First-principles data

Formula  Symmetry  Case  Functional  Result
(110)-oriented TaLi5O5 surface  C2/m, #12  -  r²SCAN  surface formation energy 0.81 J/m2
Zn8Cd7GdAsTe7Se8  Cm, #8  -  HSE  theoretical lowest direct bandgap 1.71 eV
WLaB4  Pbam, #55  -  r²SCAN  mean atomic volume 11.6 Å3/atom
In2AsSe  P4/mmm  -  r²SCAN  G 38 GPa; Young's modulus (Y) 96 GPa
PaBO4  I4_1/a, #88  -  HSE  theoretical lowest direct bandgap 3.95 eV; theoretical SOC-corrected band gap 3.71 eV
RuSbTe  Pnma, #62  -  r²SCAN  E_form -0.17 eV atom⁻¹
La2HgO2Te2  P42/nmc  start: r²SCAN  GW (G0W0@r²SCAN)  theoretical band gap 1.82 eV
GaRu3Sc4  Im-3m, #229  -  r²SCAN  bulk modulus K 137 GPa